* monoclinic PtV₂Te₆ (No. 12), sheet, 2-layer: rVV10 density of states within about 0.2 eV of the Fermi level 0.674 states/eV per atom, spin polarisation near the Fermi level 45.39 %, largest spin moment on one atom 1.435 μB
* YOs2Si2 (I4/mmm): PBEsol density of states within about 0.2 eV of the Fermi level 0.582 states/eV per atom
* tetragonal lead titanate: HSE06 lattice constant a 3.812 Å, lattice constant c 4.647 Å, density 7.454 g/cm³, mean distance to the nearest neighbour 1.970 Å, mean distance from Pb to its 8 nearest neighbours 2.644 Å [experiment: a = 3.902, c = 4.143 Å (tetragonal perovskite), density = 7.94 g/cm³ (tetragonal, calculated from crystal structure)]
* tetragonal Ga₂Te₅ (digallium pentatelluride) (No. 87), Ru atom occupying a Ga lattice site, on 1 of 8 sublattice sites: PBEsol (remark: doubtful: this method may have relaxed the cell to another structure than the given one) substitution energy 2.06 eV
* triclinic Ga₁₄Se₇Bi₂Te₁₂ (No. 1), widely separated impurity pair: PBEsol (remark: doubtful) interaction energy of the pair (negative for attraction) -0.040 eV
* CaTiO3 (R-3), F substituting for O, 1 in 24: HSE06 computed widest gap near the Fermi level 3.371 eV, computed gap between filled and empty levels 1.996 eV, net spin moment of the cell 1 μB, largest spin moment on one atom 0.725 μB [experiment: undoped CaTiO3 (Pnma): band gap = 3.5 eV (powder)]
* monoclinic Ba₂Ir₂BGe₂ (No. 12), neutral B antisite on the Ir site, vs. pure elements, 28 atoms/cell: rev-vdW-DF2 (remark: doubtful: it includes the strain energy of another functional's geometry) formation energy 1.96 eV
* monoclinic Hf₃NbAl₈ (No. 8), Ga atom occupying an Al lattice site (site 2 of 4), on 1 of 24 sublattice sites: HSE06 density of states within about 0.4 eV of the Fermi level 0.321 states/eV per atom
* trigonal TiSi₃TaC₅ (No. 156), W atom occupying a Ta lattice site, on 1 of 4 sublattice sites: BEEF-vdW density of states within about 0.4 eV of the Fermi level 0.188 states/eV per atom
* IrCu (C2/m): r2SCAN density of states within about 0.2 eV of the Fermi level 1.020 states/eV per atom
* rhombohedral GeSi₆C(112̄0) (No. 160), d_slab = 9.2 Å: HSE06 (remark: doubtful: it includes the strain energy of another functional's geometry) surface energy 1.34 J/m2
* tetragonal Sr₂CaMg₃(110) (No. 123), d_slab = 11.5 Å: r2SCAN surface energy 0.54 J/m2